Computed values

crystal	case	method	remark	oxygen K-edge absorption threshold shift ΔE relative to the same atom in the absence of the defect [eV]	ΔE_centroid (O K-edge XAS, relative to the same atom without the defect) [eV]
amorphous In-Ga oxide (In:Ga = 3:1)	O atom (neighbours In at 2.10 Å (which has 4 O), In at 2.17 Å (4 O), In at 2.18 Å (6 O), In at 2.25 Å (7 O); 2.7 Å from the defect) at an O vacancy (charge 0; the missing O was bonded to 4 In; nearest metals In at 1.7 Å, In at 2.2 Å, In at 2.4 Å, In at 2.8 Å and In at 3.3 Å)	r2SCAN with a full core hole	such values missed their lab check; a learned potential made the glass; it may ionize in a larger cell	-0.67	-0.11
amorphous In-Ga-Zn oxide (In:Ga:Zn = 5:1:6)	O atom (neighbours Zn at 1.96 Å (which has 4 O), Zn at 1.98 Å (4 O), Zn at 2.03 Å (4 O), In at 2.20 Å (5 O); 2.44 Å from the defect) at an O vacancy (charge 0; the missing O was bonded to 2 In and 2 Zn; nearest metals In at 1.6 Å, In at 1.9 Å, Zn at 2.3 Å, Zn at 2.7 Å and Zn at 2.9 Å)	r2SCAN with a full core hole	such values missed their lab check; a learned potential made the glass	-0.08	-0.44
amorphous In-Ga-Zn oxide (In:Ga:Zn = 1:1:2)	O atom (of a hydroxyl; neighbours Ga at 1.90 Å (which has 4 O), Zn at 2.07 Å (5 O); H at 0.978 Å; 0.98 Å from the defect) at interstitial H (charge +1; as a hydroxyl; nearest metals Ga at 2.4 Å, Zn at 2.6 Å, Zn at 2.8 Å, Ga at 2.8 Å and In at 3.0 Å)	r2SCAN with half a core hole	such values missed their lab check; a learned potential made the glass	2.36	1.26
amorphous In-Ga-Zn oxide (In:Ga:Zn = 1:3:2)	O atom (of a hydroxyl; neighbours Ga at 2.01 Å (which has 5 O), Zn at 2.14 Å (4 O), In at 2.33 Å (6 O); H at 0.985 Å; 0.98 Å from the defect) at interstitial H (charge +1; as a hydroxyl; nearest metals Ga at 2.5 Å, Zn at 2.7 Å, In at 2.8 Å, Ga at 3.4 Å and Ga at 3.4 Å)	r2SCAN with half a core hole	such values missed their lab check; a learned potential made the glass	1.67	0.95
indium gallium oxide (amorphous, 1 In per 5 Ga)	O atom (neighbours Ga at 1.77 Å (which has 4 O), Ga at 1.80 Å (4 O); 2.2 Å from the defect) at an O vacancy (charge +2; the missing O was bonded to 1 In and 2 Ga; nearest metals Ga at 2.0 Å, In at 2.4 Å, Ga at 2.5 Å, Ga at 3.4 Å and Ga at 3.7 Å)	LAK with a full core hole on r2SCAN geometries	such values missed their lab check; a learned potential made the glass; the structure isn't a minimum in HSE06; includes a lasting rearrangement of the glass	-1.59	-0.64
indium zinc oxide (amorphous, 2 In per 1 Zn)	O atom (neighbours In at 2.14 Å (which has 5 O), In at 2.19 Å (5 O), In at 2.31 Å (4 O), In at 2.54 Å (6 O); 2.1 Å from the defect) at an O vacancy (charge 0; the missing O was bonded to 3 In; nearest metals In at 1.9 Å, In at 2.0 Å, In at 2.5 Å, Zn at 3.0 Å and Zn at 3.1 Å)	r2SCAN with a full core hole	such values missed their lab check; a learned potential made the glass	-0.27	0.08
non-crystalline In–Ga–Zn oxide with [In]:[Ga]:[Zn] = 4:1:1	O atom (neighbours In at 2.07 Å (which has 5 O), In at 2.14 Å (4 O), In at 2.20 Å (6 O); 2.36 Å from the defect) at an O vacancy (charge +2; the missing O was bonded to 4 In; nearest metals In at 2.2 Å, In at 2.5 Å, In at 2.5 Å, In at 2.6 Å and In at 3.1 Å)	LAK with a full core hole on r2SCAN geometries	such values missed their lab check; a learned potential made the glass	-0.21	0.14
indium gallium oxide (amorphous, 1 In per 2 Ga)	O atom (of a hydroxyl; neighbours Ga at 1.90 Å (which has 4 O), Ga at 1.94 Å (4 O); H at 0.979 Å; 0.98 Å from the defect) at interstitial H (charge +1; as a hydroxyl; nearest metals Ga at 2.4 Å, Ga at 2.4 Å, Ga at 3.0 Å, Ga at 3.1 Å and In at 3.4 Å)	LAK with a full core hole on r2SCAN geometries	such values missed their lab check; a learned potential made the glass	2.87	0.94
amorphous InGaZnO4 of low density (4.75 g/cm³)	O atom (of a hydroxyl; neighbours Ga at 1.87 Å (which has 4 O), In at 2.19 Å (6 O), In at 2.60 Å (5 O); H at 0.993 Å; 0.99 Å from the defect) at interstitial H (charge +1; as a hydroxyl; nearest metals Ga at 2.3 Å, Ga at 2.6 Å, In at 2.7 Å, Ga at 2.9 Å and Ga at 3.1 Å)	LAK with a full core hole on r2SCAN geometries	such values missed their lab check; a learned potential made the glass; includes a lasting rearrangement of the glass	1.64	1.11
indium gallium oxide (amorphous, 1 In per 1 Ga)	O atom (neighbours Ga at 1.85 Å (which has 4 O), Ga at 1.88 Å (5 O), In at 2.21 Å (5 O); 3.9 Å from the defect) at an O vacancy (charge +2; the missing O was bonded to 2 In and 1 Ga; nearest metals In at 2.1 Å, In at 2.7 Å, Ga at 3.0 Å, Ga at 3.0 Å and Ga at 3.2 Å)	r2SCAN with a full core hole	such values missed their lab check; a learned potential made the glass; includes a lasting rearrangement of the glass	0.12	0.28
amorphous Ga-Zn oxide (Ga:Zn = 1:2)	O atom (neighbours Ga at 1.87 Å (which has 4 O), Zn at 1.90 Å (4 O), Zn at 2.03 Å (4 O); 3.64 Å from the defect) at an O vacancy (charge 0; the missing O was bonded to 1 Ga and 2 Zn; nearest metals Zn at 1.3 Å, Ga at 1.6 Å, Zn at 2.2 Å, Zn at 3.4 Å and Ga at 3.4 Å)	r2SCAN with a full core hole	such values missed their lab check; a learned potential made the glass	-0.36	0.20
non-crystalline In–Ga–Zn oxide with [In]:[Ga]:[Zn] = 3:1:1	O atom (neighbours Zn at 1.99 Å (which has 4 O), In at 2.15 Å (5 O), In at 2.15 Å (5 O), In at 2.17 Å (6 O); 2.56 Å from the defect) at an O vacancy (charge 0; the missing O was bonded to 4 In; nearest metals In at 1.8 Å, In at 2.1 Å, In at 2.4 Å, In at 2.6 Å and In at 3.8 Å)	r2SCAN with half a core hole	such values missed their lab check; a learned potential made the glass	-0.74	-0.31
gallium zinc oxide (amorphous, 1 Ga per 5 Zn)	O atom (neighbours Ga at 1.84 Å (which has 4 O), Zn at 1.87 Å (3 O), Zn at 1.94 Å (4 O); 2.41 Å from the defect) at an O vacancy (charge +2; the missing O was bonded to 1 Ga and 3 Zn; nearest metals Zn at 2.1 Å, Zn at 2.2 Å, Zn at 2.3 Å, Ga at 2.4 Å and Zn at 3.5 Å)	r2SCAN with a full core hole	such values missed their lab check; a learned potential made the glass; includes a lasting rearrangement of the glass	-0.16	0.02
non-crystalline In–Ga–Zn oxide with [In]:[Ga]:[Zn] = 1:4:1	O atom (of a hydroxyl; neighbours Ga at 1.94 Å (which has 4 O), Zn at 2.04 Å (4 O); H at 0.970 Å; 0.97 Å from the defect) at interstitial H (charge +1; as a hydroxyl; nearest metals Ga at 2.5 Å, Zn at 2.5 Å, In at 3.0 Å, Ga at 3.4 Å and In at 3.4 Å)	r2SCAN with half a core hole	such values missed their lab check; a learned potential made the glass	2.23	1.41
gallium zinc oxide (amorphous, 2 Ga per 1 Zn)	O atom (neighbours Ga at 1.82 Å (which has 4 O), Ga at 1.92 Å (5 O), Ga at 1.94 Å (4 O); 2.7 Å from the defect) at an O vacancy (charge 0; the missing O was bonded to 2 Ga and 1 Zn; nearest metals Zn at 1.5 Å, Ga at 1.6 Å, Ga at 1.8 Å, Ga at 3.1 Å and Ga at 3.3 Å)	r2SCAN with half a core hole	such values missed their lab check; a learned potential made the glass	-0.62	-0.06
indium zinc oxide (amorphous, 1 In per 2 Zn)	O atom (neighbours Zn at 2.02 Å (which has 5 O), Zn at 2.13 Å (5 O), In at 2.17 Å (5 O), In at 2.19 Å (5 O); 2.45 Å from the defect) at an O vacancy (charge 0; the missing O was bonded to 2 In and 3 Zn; nearest metals Zn at 2.0 Å, In at 2.0 Å, Zn at 2.1 Å, In at 2.2 Å and Zn at 2.5 Å)	r2SCAN with a full core hole	such values missed their lab check; a learned potential made the glass; it may ionize in a larger cell	-0.24	0.00
non-crystalline In–Ga–Zn oxide with [In]:[Ga]:[Zn] = 2:3:1	O atom (neighbours Ga at 1.80 Å (which has 4 O), In at 2.09 Å (5 O), In at 2.15 Å (5 O); 3.24 Å from the defect) at an O vacancy (charge +2; the missing O was bonded to 2 Ga and 1 Zn; nearest metals Ga at 1.7 Å, Ga at 2.3 Å, Zn at 2.5 Å, Ga at 3.4 Å and Zn at 3.7 Å)	r2SCAN with half a core hole	such values missed their lab check; a learned potential made the glass; includes a lasting rearrangement of the glass	-1.10	-0.13
indium gallium oxide (amorphous, 2 In per 1 Ga)	O atom (neighbours Ga at 1.81 Å (which has 4 O), In at 2.05 Å (6 O), In at 2.08 Å (6 O); 3.52 Å from the defect) at an O vacancy (charge +2; the missing O was bonded to 2 In and 1 Ga; nearest metals Ga at 1.9 Å, In at 2.5 Å, In at 2.8 Å, In at 3.2 Å and In at 3.6 Å)	LAK with a full core hole on r2SCAN geometries	such values missed their lab check; a learned potential made the glass; includes a lasting rearrangement of the glass	-0.34	0.37
non-crystalline In–Ga–Zn oxide with [In]:[Ga]:[Zn] = 10:1:1	O atom (of a hydroxyl; neighbours Ga at 1.86 Å (which has 5 O), In at 2.24 Å (6 O); H at 0.996 Å; 1.0 Å from the defect) at interstitial H (charge +1; as a hydroxyl; nearest metals Ga at 2.4 Å, In at 2.6 Å, In at 2.8 Å, In at 2.9 Å and Zn at 3.2 Å)	r2SCAN with half a core hole	such values missed their lab check; a learned potential made the glass; includes a lasting rearrangement of the glass	2.52	1.45
non-crystalline In–Ga–Zn oxide with [In]:[Ga]:[Zn] = 1:3:6	O atom (neighbours Zn at 1.85 Å (which has 3 O), Ga at 1.96 Å (5 O), Zn at 1.98 Å (4 O), Zn at 2.10 Å (4 O); 3.27 Å from the defect) at an O vacancy (charge 0; the missing O was bonded to 4 Zn; nearest metals Zn at 1.6 Å, Zn at 1.8 Å, Zn at 1.9 Å, Zn at 2.6 Å and Ga at 3.5 Å)	LAK with a full core hole on r2SCAN geometries	such values missed their lab check; a learned potential made the glass	-0.17	0.13
non-crystalline In–Ga–Zn oxide with [In]:[Ga]:[Zn] = 2:1:1	O atom (neighbours In at 2.01 Å (which has 5 O), In at 2.12 Å (4 O), In at 2.15 Å (6 O); 3.02 Å from the defect) at an O vacancy (charge 0; the missing O was bonded to 3 In and 1 Ga; nearest metals In at 1.8 Å, Ga at 1.9 Å, In at 2.6 Å, In at 3.4 Å and In at 3.6 Å)	LAK with a full core hole on r2SCAN geometries	such values missed their lab check; a learned potential made the glass	-0.75	0.02
gallium zinc oxide (amorphous, 1 Ga per 1 Zn)	O atom (of a hydroxyl; neighbours Zn at 2.04 Å (which has 4 O), Zn at 2.08 Å (4 O), Zn at 2.15 Å (4 O); H at 0.983 Å; 0.98 Å from the defect) at interstitial H (charge +1; as a hydroxyl; nearest metals Zn at 2.4 Å, Zn at 2.5 Å, Zn at 2.5 Å, Ga at 3.0 Å and Zn at 3.0 Å)	r2SCAN with half a core hole	such values missed their lab check; a learned potential made the glass	2.22	1.07
gallium zinc oxide (amorphous, 5 Ga per 1 Zn)	O atom (neighbours Ga at 1.77 Å (which has 4 O), Ga at 1.79 Å (4 O); 2.09 Å from the defect) at an O vacancy (charge +2; the missing O was bonded to 3 Ga; nearest metals Ga at 1.6 Å, Ga at 2.2 Å, Ga at 2.6 Å, Ga at 3.3 Å and Ga at 3.4 Å)	r2SCAN with a full core hole	such values missed their lab check; a learned potential made the glass; includes a lasting rearrangement of the glass	-1.40	-0.29
amorphous Ga2O3	O atom (of a hydroxyl; neighbours Ga at 1.89 Å (which has 4 O), Ga at 1.92 Å (4 O); H at 0.973 Å; 0.97 Å from the defect) at interstitial H (charge +1; as a hydroxyl; nearest metals Ga at 2.4 Å, Ga at 2.5 Å, Ga at 2.7 Å, Ga at 3.0 Å and Ga at 3.5 Å)	LAK with a full core hole on r2SCAN geometries	such values missed their lab check; a learned potential made the glass; includes a lasting rearrangement of the glass	1.35	0.72